Task: estimate the AM05 result for tetragonal Hf5Te4 (space group I4/m).
Answer: electronic DOS in a window of about ±0.4 eV centered on the Fermi energy 0.575 states/eV per atom

Q: What does HSE06 give for neutral V_Rh in orthorhombic RhIr (space group Pmmn) (32-atom cell, Ir-rich) (remark: doubtful: it includes the strain energy of another functional's geometry)?
A: The E_f is 1.97 eV.